Computed values

[DFT (r2SCAN)] CsHgSbSe3 (131) surface (Cmc21) (remark: perhaps lowered by a distortion): surface energy γ = 0.17 J/m2
[DFT (r2SCAN)] Nb4Ni5Sn5 (120) surface (I-4), spin polarisation off: surface energy γ = 1.90 J/m2
[r2SCAN+rVV10] KFeP (001) surface (P4/nmm): surface energy γ = 0.16 J/m2
[DFT (r2SCAN)] CaIr2O6 (2-1-12) surface (P-31m): surface energy γ = 1.08 J/m2
[DFT (r2SCAN)] BaAu4Zn6 (P-6m2), (30-31) surface: surface energy γ = 0.81 J/m2
[DFT (r2SCAN)] Zr5NbC6 (131) surface (C2/m): surface energy γ = 1.62 J/m2
[r2SCAN+rVV10] Tl3SiTe3 (110) surface (P-1): surface energy γ = 0.24 J/m2
[DFT (r2SCAN)] C14 YMg2 (P63/mmc), (10-12) surface: surface energy γ = 1.06 J/m2
[DFT (r2SCAN)] PdGe32Si31 (211) surface (P-43m): surface energy γ = 1.32 J/m2
[r2SCAN+rVV10] Ag2BeSnS4 (100) surface (I-4): surface energy γ = 0.74 J/m2
[DFT (r2SCAN)] HfZr3C2 (P-3m1), (0001) surface: surface energy γ = 1.65 J/m2
[DFT (r2SCAN)] Cu5Au6 (001) surface (Immm): surface energy γ = 1.19 J/m2
[DFT (r2SCAN)] La2RhSi (001) surface (Amm2): surface energy γ = 0.68 J/m2
[DFT (r2SCAN)] MgPdAl (Imma), (121) surface: surface energy γ = 1.36 J/m2
[DFT (r2SCAN)] ZnGaAlO4 (Cmcm), (100) surface: surface energy γ = 1.07 J/m2
[r2SCAN+rVV10] BaEr2Se4 (101) surface (Pnma): surface energy γ = 0.82 J/m2